Computed values

TaTc [Pm-3m, #221] by a learned potential, on slabs that it relaxed and DFT didn't → area-weighted surface energy of the Wulff shape (MLIP-relaxed slabs, no DFT relaxation) 3.89 J m⁻², relative area of the predominant {hkl} family on the equilibrium crystal shape (ECS), from MLIP-optimized slabs without DFT reoptimization 46 %, flatness of the equilibrium crystal shape from slabs relaxed with a machine-learning potential rather than DFT 1, equilibrium crystal shape (ECS) elongation from MLFF-relaxed slabs without DFT relaxation 1, sphericity of the equilibrium crystal shape from slabs relaxed with a machine-learning potential rather than DFT 0.97
CaHf2Ir3(0 0 1) surface [P4/mmm, #123] by r2SCAN meta-GGA → WF 1.90 eV
TlErTe2 [R-3m, #166] by r2SCAN+rVV10 → atomic volume 33.5 Å^3/atom
Nd3Zn4Si4 [Immm, #71] by r2SCAN meta-GGA → mass density 6.25 g/cc, decomposition energy ΔEd (compound minus competing phases) 5 meV/atom, DOS(EF) 0.28 per eV per atom
KPr2Te3 [P-3m1] by r2SCAN+rVV10 (remark: 4f moments left out) → magnetic moment per atom 0.00 Bohr magnetons per atom
BaSn2O5 [Pnma, #62] by HSE06 hybrid DFT → formation energy -1.98 eV per atom
La5Al2(1 1 1) surface [C2/c, #15] by r2SCAN meta-GGA → specific surface energy 0.88 J m⁻²
ZrCrMn(1 0 -1) surface [Pm, #6] by r2SCAN meta-GGA → specific surface energy 2.02 J m⁻²
LaNi2Zn3 [P6/mmm, #191] by r2SCAN meta-GGA → mass density 7.76 g/cc, decomposition energy ΔEd (compound minus competing phases) 14 meV/atom, crystal binding energy relative to isolated atoms 3.28 eV per atom, DOS(EF) 0.66 per eV per atom
silver thioarsenate [Pmn21, #31], neutral Ag vacancy (V_Ag) by r2SCAN meta-GGA → change in net spin moment caused by a single vacancy 0.00 μ_B
LiRu2O6 [P42/mnm, #136], neutral O vacancy (V_O) by r2SCAN meta-GGA → change in net spin moment caused by a single vacancy 0.10 μ_B
LiZrSb [P4/nmm] by r2SCAN meta-GGA → mass density 6.00 g/cc, decomposition energy ΔEd (compound minus competing phases) 40 meV/atom, crystal binding energy relative to isolated atoms 4.02 eV per atom, DOS(EF) 0.41 per eV per atom
MgZn2S3 [Cmc21, #36] by G0W0@r2SCAN (with r2SCAN's spin-orbit coupling added) → calculated minimum direct band gap (G0W0+SOC) 4.37 eV, calculated difference between the direct and fundamental band gaps (G0W0+SOC) 0.00 eV
La3Pt4Zn7(1 2 3) surface [Immm, #71] by r2SCAN meta-GGA → specific surface energy 0.98 J m⁻²
HfZr3C4 [Pm-3m] by GGA-PBEsol → atomic volume 12.6 Å^3/atom
KZn2(BO3)Cl2 [R32, #155] by HSE06 hybrid DFT → calculated smallest direct gap 5.93 eV, mass density 2.61 g/cc, decomposition energy ΔEd (compound minus competing phases) -33 meV/atom
3R-molybdenum diselenide, scheme: MBD-FI, parts: layers by HSE06 without dispersion (on r2SCAN+rVV10's structures) → HSE06 exfoliation energy without dispersion correction -2.6 meV/Å^2
Ca3NCl3 [P21/m, #11] by r2SCAN meta-GGA → formation energy -2.20 eV per atom
Ta5Ge3 [I4/mcm, #140] by GGA-PBEsol → atomic volume 16.2 Å^3/atom
V2ZnC MAX phase by r2SCAN meta-GGA → modulus of rigidity 110 GPa, Young's modulus (Y) 273 GPa
La27Ir17Ga [P1, #1] by r2SCAN meta-GGA → formation energy -0.72 eV per atom
ErPt5 [P6/mmm, #191] by r2SCAN meta-GGA → modulus of rigidity 80 GPa, Young's modulus (Y) 213 GPa
NbSi(2 1 1) surface [Pnma, #62] by r2SCAN+rVV10 → WF 4.25 eV
α-arsenic telluride by r2SCAN+rVV10 → formation energy -0.01 eV per atom; vs experiment: formation enthalpy -9 kcal/mol, or -0.0781 eV/atom (298 K)
SbSe2 [R-3m, #166] by r2SCAN+D4 → mass density 5.88 g/cc, decomposition energy ΔEd (compound minus competing phases) 48 meV/atom, DOS(EF) 0.43 per eV per atom
TiZn2In [P4/mmm, #123] by r2SCAN+rVV10 → atomic volume 16.3 Å^3/atom
W3O8 [Pbam] by r2SCAN+U+rVV10 → modulus of rigidity 88 GPa, Young's modulus (Y) 231 GPa
strontium orthoborate [C2/m, #12] by r2SCAN meta-GGA → bulk modulus K 89 GPa
PbTeSe3 [Pnma, #62] by HSE06 hybrid DFT → calculated smallest direct gap 0.58 eV
Y3Pt2 [R-3, #148] by r2SCAN+rVV10 → calculated band gap 0.00 eV; vs experiment: band gap 0 eV (a metal, no gap)
cadmium pyroniobate [Fd-3m, #227] by HSE06 hybrid DFT → calculated smallest direct gap 4.09 eV, calculated band gap including spin-orbit coupling 3.59 eV, mass density 6.22 g/cc, decomposition energy ΔEd (compound minus competing phases) 13 meV/atom; vs experiment: density 6.28 g/cm³ (cubic, 298 K)
Ca2MoO4(0 1 0) surface [Pbca, #61], against: GaN by HSE06, as a correction to r2SCAN → HSE06 ionisation potential (IP) 4.20 eV, E_vac − EC (HSE06) 2.47 eV